DFT results

GGA-PBEsol run on Zr3SiO8 in I-42m, N substituting for O (4-fold site), 1 in 32 finished: energy of substitution = 5.2 eV
HSEsol run on TaNbN in P-3m1 finished: DOS near E_F (about ±0.4 eV) = 0.316 states/eV per atom
rev-vdW-DF2 run on V3SiC in Pnma finished: DOS near E_F (about ±0.4 eV) = 0.635 states/eV per atom
HSE06 hybrid DFT run on MgLaPt4Al2 in R-3m, Cd replacing Al, 1 out of 8 finished: energy of substitution = 1.7 eV
MACE-MPA-0 (machine-learned potential) run on Nb2PtSi2 in P4/mbm, Au substituting for Pt, 1 in 6 finished: energy of substitution = 1.4 eV
rev-vdW-DF2 run on W2SnS4Se2 in Cm finished: volume = 21 Å³ per atom
SevenNet-0 (machine-learned potential) run on Ge4N4SO in Cm finished: polycrystalline shear modulus in the Voigt-Reuss-Hill approximation = 46.29 GPa, E_Hill = 114.1 GPa, maximum phonon frequency at Γ (simulation cell) = 818.8 cm-1, enthalpy of mixing ΔH_mix from the Cmc21 end members Ge2N2O and Ge2N2S = 9.455 meV per atom, Hill-averaged Poisson ratio = 0.233, aggregate compressional wave velocity V_P = 5.518 km s⁻¹
HSE06 hybrid DFT run on Na4UO5 in I4/m, (001)-oriented surface, thickness t = 6.9 Å finished: mean nearest-neighbour (NN) spacing = 2.144 angstrom, film thickness measured between the outermost atomic centers = 4.751 angstrom, shortest interatomic contact = 1.962 angstrom
GGA-PBEsol run on RuAl2 in Fddd finished: volume = 14 Å³ per atom
GGA-PBEsol run on Au2AgInSb in P3m1 (remark: without LO-TO splitting) finished: highest optical phonon frequency at Γ = 128 cm-1
HSE06 hybrid DFT run on Bi2Al4O9 in Pbam, Ag substituting for Al (4-fold site), 1 in 8 finished: calculated largest gap near E_F = 2.458 eV, calculated highest occupied to lowest unoccupied eigenvalue gap = 1.330 eV
vdW-DF-C09 run on LaNiCu2 in R3m, neutral Cu-on-Ni antisite, 32-atom cell, from the pure elements (remark: doubtful: it includes the strain energy of another functional's geometry) finished: defect formation energy = 0.1 eV
PET-MAD-S 1.6 (machine-learned potential) run on Ba2PtGa in R3m, neutral Ga vacancy, 28-atom cell, chemical potentials of the pure elements finished: defect formation energy = 1.1 eV
PET-MAD-S 1.6 (machine-learned potential) run on Au3InAl in P21/m finished: ΔH_f = -0.3 eV atom⁻¹
GGA-PBEsol run on MnGeO3 in C2/c (remark: not the ground state) finished: magnetization M = 1.0 μB per atom
r2SCAN meta-GGA run on Mg2Pd3Sn3 in P6_3/mcm, Li replacing Mg, 1 out of 8 finished: DOS near E_F (about ±0.4 eV) = 0.325 states/eV per atom
BLYP run on Y3Pd2Al7 in R-3m, In replacing Pd, 1 out of 8 finished: DOS near E_F (about ±0.4 eV) = 0.466 states/eV per atom
rVV10 run on Sb2AsSe2 in C2/m, 2D sheet, 2L finished: energy of cleavage = 0.6 J/m²
rev-vdW-DF2 run on Rh2B in Pnnm, (001)-oriented surface, thickness t = 4.7 Å finished: calculated bandgap energy = 0.0 eV
r2SCAN meta-GGA run on LaYPd5Ga2 in P4/mmm finished: DOS near E_F (about ±0.4 eV) = 0.474 states/eV per atom
rev-vdW-DF2 run on Cu3Al in P3m1, (11-20) surface, 5.3 Å film (remark: doubtful: it includes the strain energy of another functional's geometry) finished: surface energy γ = 1.5 J/m²
HISS run on La2H5 in I4_1/amd, (110)-oriented surface, thickness t = 9.7 Å (remark: doubtful: it includes the strain energy of another functional's geometry) finished: surface energy γ = 0.9 J/m²
HSE06 hybrid DFT run on Sn4Ge2STe5 in P3m1, neutral Sn vacancy (site 2 of 4), 36-atom cell, chemical potentials of the pure elements (remark: doubtful: it includes the strain energy of another functional's geometry) finished: defect formation energy = 0.9 eV
r2SCAN meta-GGA run on NaAgAl2Se4 in I-4 finished: volume = 26 Å³ per atom
GGA-PBEsol run on Ba4AsBr5 in Immm finished: wavenumber of the lowest-lying optical phonon at the Brillouin zone centre (negative if imaginary) = 24.52 cm-1
GGA-PBEsol run on BaPtPd2Ga4 in R-3m, neutral N at an interstitial site, 32-atom simulation cell finished: DOS near E_F (about ±0.4 eV) = 0.373 states/eV per atom
r2SCAN meta-GGA run on Yb2Ni4AsP3 in Amm2 finished: polycrystalline shear modulus in the Voigt-Reuss-Hill approximation = 70.07 GPa, E_Hill = 178.4 GPa, enthalpy of mixing ΔH_mix from the I4/mmm end members YbNi2P2 and YbNi2As2 = 4.892 meV per atom, Hill-averaged Poisson ratio = 0.273, aggregate compressional wave velocity V_P = 5.074 km s⁻¹, aggregate shear-wave velocity V_S = 2.835 km s⁻¹
HSE06 hybrid DFT run on FeCo2B, (010)-oriented film, thickness ≈ 10 Å, Pd substituted for the outermost Co finished: magnetization M = 1.2 μB per atom
DFT-LDA run on Ni6AlTe2 in Cm, neutral Al vacancy, 36-atom simulation cell finished: DOS near E_F (about ±0.4 eV) = 0.990 states/eV per atom
HISS run on IrCoPtAl in P4mm, (110) surface, 3.9 Å film (remark: doubtful: it includes the strain energy of another functional's geometry) finished: surface energy γ = 2.2 J/m²
r2SCAN meta-GGA run on LaCu3P2 in C2/m (remark: without LO-TO splitting) finished: highest optical phonon frequency at Γ = 343 cm-1
v2-sregTM run on ZrPd2In, (110)-oriented film, with a thickness of about 9 Å finished: E_vac − E_F = 4.0 eV